{"compound": "MgCdGe", "space_group": "P-62m, hexagonal", "method": "r²SCAN", "net magnetization [μB per atom]": 0.00}
{"compound": "CaLa4N4", "space_group": "I4/m", "method": "r²SCAN", "remark": "the magnetic order is undecided", "net magnetization [μB per atom]": 0.11}
{"compound": "Ir3InGa2", "space_group": "P-3m1, trigonal", "method": "r²SCAN", "net magnetization [μB per atom]": 0.00}
{"compound": "Ba3SrNb2O9", "space_group": "P63/m, hexagonal", "method": "r²SCAN", "net magnetization [μB per atom]": 0.00}